Calculated properties

Within rVV10, W2SSe3 (P-3m1) is found to have a formation energy from the elements of -0.6 eV per atom.
Within PET-MAD-S 1.6 (machine-learned potential), orthorhombic Ge1 Pb1 Si2 Ti4 (Pmmm) (m/n superlattice, m = 1, n = 1) (remark: doubtful: the cell's symmetry or starting geometry may have kept it from a lower structure) is found to have a formation energy from the elements of -0.3 eV per atom.
Within DFT-PBE, In2Al2AsSb3 (Pmm2) is found to have a formation energy from the elements of -0.2 eV per atom.
Within WC, V2CP MAX phase (P63/mmc) (remark: doubtful: it includes the strain energy of another functional's geometry) is found to have a formation energy from the elements of -0.8 eV per atom.